| Formula | System | Theory | Remark | Defect-induced initial-state N 1s binding-energy shift averaged over 2 atoms 2.8 Å from the defect center [eV] | Defect-induced initial-state N 1s binding-energy shift averaged over 2 atoms 3.1 Å from the defect center [eV] | Initial-state shift in the 2p binding energy of one gallium atom caused by the defect centered 3.2 Å away [eV] | Initial-state shift in the 1s binding energy of one nitrogen atom caused by the defect centered 3.2 Å away [eV] | Initial-state shift in the 2p binding energy of one gallium atom caused by the defect centered 3.3 Å away [eV] | Initial-state shift in the 1s binding energy of one nitrogen atom caused by the defect centered 3.3 Å away [eV] |
|---|---|---|---|---|---|---|---|---|---|
| Al₂SiO₅ on (0001) GaN | interstitial H (charge +1; 5.4 Å into the GaN from the interface at the N face (000-1) of GaN; nearest its centre are H at 0.0 Å, N at 1.0 Å and Ga at 1.9 Å) in a stack | PBEsol on HSE06 geometries | atoms' shifts narrowly missed their lab check; one small model of the interface | 0.58 | 0.34 | 0.38 | 0.33 | 0.37 | 0.32 |